Simulation summary

compound	system	theory	remark	bond length O-Ga [Å]	bond length O-In [Å]	bond length O-Al (to the adsorbate) [Å]
a-InGaZnO4 with OH coverage of 6.9 nm⁻²	surface O atom (bonded to Ga and In, and to Al of the adsorbate; 1.2 Å below the adsorbate-free surface's top heavy atom) beside the adsorbed product of the step O-AlMe2* + H2O → O-AlMe(OH)* + CH4 (earlier: AlMe3 monomer binds at O-H and loses Me as CH4), adsorbate coverage of 0.86 per nm²	r²SCAN+rVV10	one small patch, and a learned potential made the glass; the surface is metastable, as it has a lower form; the product may have lower forms	1.82	2.12	1.81